Crystal, Symmetry, System, Theory, Remark, Result
B on N's site beside a vacancy of N in free-standing monolayer h-BN, -, -, r2SCAN+rVV10 with spin–orbit coupling, such values missed their lab check, trap level Et − Ev (1+/0) 0.61 eV; (+1/0) transition level referenced to vacuum -5.43 eV; trap level Et − Ev (0/1−) 3.49 eV; (0/-1) transition level referenced to vacuum -2.55 eV
clean Mo(110), -, "reaction Mo(CO)6 → Mo(CO)6* (between the inhibitors) at a full inhibitor layer of C6H6 (bound by C6H6 → C6H5* + ½ H2; 2.6 per nm²), cell footprint 1.54 nm², gas pressure set to 10 Pa", transition-state theory on rev-vdW-DF2//r2SCAN+rVV10, "not checked against measurements; from a constrained structure, not a true saddle; the inhibitors move aside, over an unknown barrier; the top may be a constrained point on the way into the layer; with estimated vibrations", "Arrhenius activation energy for reaction from the adsorbed state (250 °C) 0.78 eV; common logarithm of the forward reaction rate coefficient (per second, from the adsorbed state) at 250 °C 3.3; decadic logarithm of the reverse reaction rate constant, k in s⁻¹, at 250 °C -13.0; lg of the reactive collision probability at the surface at 250 °C -9.9"
"a-InGaZnO4 (low density, 5.53 g/cc)", -, "O atom (bonded to 1 In and 2 Ga; 3.61 Å from the defect) at interstitial H (charge +1; as a hydroxyl; nearest metals Zn at 2.4 Å, Ga at 2.5 Å, Ga at 2.5 Å, In at 2.6 Å and In at 3.0 Å)", r2SCAN meta-GGA, such values missed their lab check; a learned potential made the glass, ¹⁷O QCC (C_Q) 5.91 MHz; EFG asymmetry parameter η 0.37
the Σ55 (756)[11-2] symmetric tilt grain boundary in bcc Ta, -, -, r2SCAN + Landauer transport, this method missed its lab check, area-normalized resistance 0.596 fΩ m²; average reflection probability R 50.6 %; Landauer G/A 0.8493 ×10¹⁵ S/m²
SiF4 on the (0001) face of β-Si3N4 with surface densities of 6.0 nm⁻² F and 6.0 nm⁻² NH, -, "adsorbed as the whole molecule, 0.67 per square nanometre", r2SCAN+rVV10, -, closest-contact distance between adsorbate Si and surface F atoms not bonded to each other 3.05 Å; largest Δr(Si–F) upon adsorption 0.010 Å
amorphous In-Ga-Zn oxide (In:Ga:Zn = 5:1:6), -, "Zn atom (neighbours O at 1.93, 1.96, 1.99 and 2.02 Å; nearest metal Zn at 2.76 Å), defect-free, quenched sample 3", LAK ΔSCF on r2SCAN geometries, not checked against measurements; a learned potential made the glass, zinc 2p core-level binding energy minus its mean value in the film without defects -0.11 eV
the gas-phase reaction InH2(NiPr2) → InH2(NHiPr) + propene, -, -, CCSD(T)//PBE0-D3(BJ), not checked against measurements, one-step enthalpy of the transition state relative to the reactants at 298 K 264.8 kJ/mol
cubic tungsten, #229, "uniaxial tension along [100] superimposed on a constant hydrostatic tensile stress of 2 GPa, other stress components relaxed, stress and strain relative to the hydrostatic state", DFT (PBEsol), -, tensile stress (true) at 1% extension 4.17 GPa; tensile stress (true) at 2.5% extension 9.87 GPa; tensile stress (true) at 5% extension 17.9 GPa; tensile stress (true) at 7.5% extension 24.3 GPa; tensile stress (true) at 10% extension 27.9 GPa; tensile stress (true) at 12.5% extension 29.1 GPa
amorphous TiO2 with 4.1×10¹⁴ OH/cm², -, "reaction O-H* + Hf(NMe2)4 → O-Hf(NMe2)3* + HNMe2 (Hf(NMe2)4 = tetrakis(dimethylamido)hafnium) at a full inhibitor layer of acetic acid (bound by AcOH + OH* → C2H3O2* + H2O; 4.1 per nm²), less one molecule per cell,, cell footprint 1.46 nm², gas pressure set to 10 Pa", transition-state theory on rev-vdW-DF2//r2SCAN+rVV10, "not checked against measurements; from a constrained structure, not a true saddle; one patch of a glass that a learned potential made; with estimated vibrations", "decadic logarithm of the reverse reaction rate constant, k in s⁻¹, at 250 °C 3.5; lg of the reactive collision probability at the surface at 250 °C -0.7"
exchange reaction GeCl4(g) + Zn(C2H5)2(g) → GeCl3CH2CH3(g) + Zn(C2H5)Cl(g), -, -, ωB97X-D3(BJ), -, new Ge–C bond length in the first product 1.93 Å; Ge–C Mayer bond order in the first product (new bond) 1.04; Hirshfeld partial charge on the Ge atom of the first product 0.42 e; d(Zn–Cl) of the new bond in the second product 2.11 Å; Mayer's bond order for the new zinc-chlorine bond in the second-listed product 1.02; Hirshfeld charge at the Zn center of the second product 0.50 e
Si2N2O with an amorphous structure, -, "one triplet O2 molecule, site of lowest insertion energy in one supercell, nearest atom of the unperturbed glass 2.58 Å from its center, tightest contact O–O 2.54 Å", PBE0-D3(BJ) on r2SCAN+rVV10 geometries, not checked against measurements; a learned potential made the glass; the search can miss sites where the gas takes an electron or reacts, incorporation energy relative to the isolated gas species (negative if bound) 0.14 eV
dissociation of an isolated GeH(OH) molecule into Ge(OH) and H⁻ upon capture of a free electron, -, -, CCSD(T)//ωB97X-D3(BJ), not checked against measurements, "Eth (thermochemical, 0 K) 2.16 eV"
Ti at the Al(111)/Ti-terminated TiN(111) coincidence interface, -, "1 solute per 0.90 nm², 13:12 surface unit cell match, twist angle 16.1°, TiN strain -1.7% and -1.7%", RPBE, "not checked against measurements; an idealized interface, with no sites tried inside the TiN; may depend on the cell's size", "minimum segregation energy over all sites, relative to a substitutional site in bulk Al (negative if bound) -0.19 eV"
gas-phase dissociation ZnMe(StBu)⁺ → Zn(StBu) + CH3⁺, -, -, ωB97M-V//ωB97X-D3(BJ), not checked against measurements, dissociation energy D_0 4.59 eV
gas-phase dissociation GaMe(SH) → Ga(SH) + CH3, -, -, PBE0-D3(BJ)//ωB97X-D3(BJ), not checked against measurements, bond cleavage energy at 0 K 1.20 eV
Cu(111)/double-layer graphene coincidence interface containing H, -, "most stable interstitial site, one solute atom per 0.66 nm², matched at 12:13 surface cells, rotated by 16.1°, graphene strained by -1.5% and -1.5%", r2SCAN+rVV10, "not checked against measurements; an idealized interface, with no sites tried inside the graphene", "solute binding energy relative to an interstitial site in bulk Cu, negative if bound -0.68 eV"
amorphous indium gallium zinc oxide with an atomic ratio of In:Ga:Zn = 2:1:1, -, "Zn atom (bonded to 4 O; 3.48 Å from the defect) at an O vacancy (charge 0; the missing O was bonded to 1 In, 1 Ga and 1 Zn; nearest metals Ga at 1.5 Å, In at 1.7 Å, Zn at 2.0 Å, Ga at 3.1 Å and Zn at 3.5 Å)", HSE06 on r2SCAN geometries, such values missed their lab check; a learned potential made the glass, electric quadrupole interaction constant C_Q(⁶⁷Zn) 12.5 MHz
wurtzite Al0.67Sc0.33N with La on 16.7% of the cation sites, -, "stress-free, one quasi-random Al24Sc16La8N48 cell, lowest unconstrained path found for polarization reversal in 48 formula units", HSE06 on r2SCAN+rVV10 geometries, not checked against measurements, activation barrier for ferroelectric switching 31.1 meV per formula unit
"fluorinated bixbyite In2O3(111), with 3.4 F per nm²", -, "reaction In* + F* + Si(CH3)3(OCH3)(g) → In(OCH3)* + SiF(CH3)3(g) at a top In atom (originally bonded to 3 O and 3 F), 1.78 nm² cell", rev-vdW-DF2//r2SCAN+rVV10, not checked against measurements, reaction energy of the ligand's uptake -0.53 eV
volume diffusion of copper in its own lattice, -, -, r2SCAN meta-GGA, this method missed its lab check, migration barrier of the Cu vacancy 0.80 eV; migration barrier of the Cu self-interstitial 0.13 eV
reactant complex of the gas-phase oxidative addition MoCp(CO)(NO) + HI → MoHCpI(CO)(NO), -, multiplicity: singlet, PBE0-D3(BJ)//ωB97X-D3(BJ) (ωB97X-V for some structures), not checked against measurements, "H(298 K) − ΣH(free reactants, 298 K) -103.2 kJ/mol"
dissociation of an isolated ZnCl(OH) molecule into Zn(OH) and Cl⁻ upon capture of a free electron, -, -, r2SCAN-D4//ωB97X-D3(BJ), not checked against measurements, "Eth (thermochemical, 0 K) 0.88 eV"
the gas-phase ligand exchange TaF5 + AlI3 → TaF4I + AlFI2, -, -, ωB97M-V//ωB97X-D3(BJ), not checked against measurements, H(products) − H(reactants) at 298 K 17.0 kJ/mol; Gibbs free energy of reaction at 100 °C and 1 bar 9.4 kJ/mol; Gibbs free energy of reaction at 200 °C and 1 bar 7.1 kJ/mol; Gibbs free energy of reaction at 300 °C and 1 bar 4.9 kJ/mol; Gibbs free energy of reaction at 400 °C and 1 bar 2.6 kJ/mol
hexagonal tantalum disilicide, #180, Ru replacing Ta (Ru(Ta)), PBEsol on r2SCAN geometries, not checked against measurements, solution energy of Ru relative to bulk Ru and bulk Ta 0.71 eV